Simulation summary

formula & symmetry & theory & remark & formation energy [eV per atom] \\
\hline
InAl4As2Sb3 & Cm & DFT (PBEsol) & - & -0.20 \\
Sc2Ti2SiGe & Imma & HSE06 hybrid DFT & - & -0.78 \\
Na2SrSnS4 & I-42m & DFT (PBEsol) & - & -1.18 \\
Cu3 V1 Y2 & R-3m & HSE06 hybrid DFT & - & -0.13 \\
Ir3 Ru1 & Pm-3m & vdW-DF-cx & - & -0.03 \\
Ca2 Hg1 S4 Zn1 & R3m & vdW-DF2 & - & -1.31 \\
Br3 Cl1 H2 Sc2 & P3m1 & RPA@r2SCAN & - & -1.62 \\
Ga2 S2 Se1 & Imm2 & DFT (PBEsol) & - & -0.63 \\
Fe3 Mn2 & C2/m & r2SCAN meta-GGA & doubtful: the run may have ended in a false, metastable or unconverged electronic or spin state & 0.25 \\
Rh3 Ru1 & P4/mmm & SCAN+rVV10 & doubtful: it includes the strain energy of another functional's geometry & 0.02 \\
Ga1 Ir1 Li1 Ta1 & F-43m & vdW-DF-cx & - & -0.55 \\
F6 Li1 Na1 Zr1 & P312 & r2SCAN meta-GGA & - & -3.63 \\